Computed values

| Compound | Space group | Method | Result | measured |
|---|---|---|---|---|
| AgMoNbO$_{6}$ | Ima2 | HSE06 | calculated lowest direct bandgap 3.72 eV | - |
| MoSSe | P6$_{3}$mc | HSE06+D3 | calculated lowest direct bandgap 2.15 eV; ρ$_{calc}$ 6.49 g/cc; E$_{compound}$ − E$_{competing}$ phases 5 meV per atom | - |
| BaFS$_{2}$Sb | P2$_{1}$ | HSE06 | calculated lowest direct bandgap 2.53 eV; calculated E$_{g}$^SOC 2.45 eV | - |
| MgSc2Te2I4 | C2/m | HSE06 | calculated lowest direct bandgap 1.96 eV | - |
| O$_{6}$TeTi$_{2}$ | P31m | HSE06 | calculated lowest direct bandgap 3.32 eV | - |
| Cl$_{6}$CsInTi | F-43m | HSE06 | calculated lowest direct bandgap 2.02 eV | - |
| Lu$_{2}$MoO$_{6}$ | C2/c | r²SCAN | calculated lowest direct bandgap 2.05 eV | - |
| As$_{2}$O$_{2}$Sr$_{3}$Te$_{4}$ | C2 | HSE06 | calculated lowest direct bandgap 2.01 eV | - |
| MoS$_{2}$ | P-6m2 | HSE06 | calculated lowest direct bandgap 2.13 eV | - |
| SiS2 | P-4m2 | HSE06 | calculated lowest direct bandgap 3.16 eV | - |
| BF$_{4}$In | P4/nmm | HSE06 | calculated lowest direct bandgap 5.50 eV | - |
| AgAuCl4 | C2/c | HSE06 | calculated lowest direct bandgap 1.72 eV | - |
| FMg$_{3}$N$_{3}$Ti | R3m | HSE06 | calculated lowest direct bandgap 2.80 eV | - |
| Ca$_{2}$IN | P6$_{3}$/mmc | HSE06 | calculated lowest direct bandgap 3.45 eV | - |
| O$_{6}$Pb$_{2}$PoTe | P2$_{1}$ | HSE06 | calculated lowest direct bandgap 3.75 eV | - |
| cubic CsI$_{3}$Pb | - | HSE06 | calculated lowest direct bandgap 1.76 eV | - |
| O$_{6}$Pb$_{3}$W | R3 | HSE06 | calculated lowest direct bandgap 3.31 eV | - |
| Cs$_{3}$O$_{6}$RbTe$_{2}$ | P321 | HSE06 | calculated lowest direct bandgap 4.81 eV | - |
| rhombohedral CdO$_{3}$Sn | - | HSE06 | calculated lowest direct bandgap 2.87 eV | band gap 3.07 eV (ilmenite) |
| BiBrF$_{2}$ | P2$_{1}$/m | HSE06 | calculated lowest direct bandgap 3.17 eV | - |
| O$_{21}$P$_{6}$SiTh$_{2}$ | P-3c1 | r²SCAN | calculated lowest direct bandgap 5.80 eV | - |
| F$_{2}$O$_{2}$TlV | Pbcm | HSE06 | calculated lowest direct bandgap 3.03 eV; calculated E$_{g}$^SOC 2.80 eV | - |
| rock-salt CaO | Fm-3m | r²SCAN | calculated lowest direct bandgap 4.58 eV | smallest direct gap 6.88 eV (NaCl structure, 2 K, at X) |
| CsYBeSe3 | Cmcm | HSE06 | calculated lowest direct bandgap 3.02 eV | - |